Simulation summary

| compound | functional | valence band offset ΔEv (positive if lower in Sb2AsS2) [eV] | conduction band offset ΔEc (positive if lower in Sb2AsS2) [eV] |
|---|---|---|---|
| B3 BeTe(110)/monoclinic Sb2AsS2(20-1) junction | r2SCAN+rVV10 with HSE06 band edges | -1.21 | 0.564 |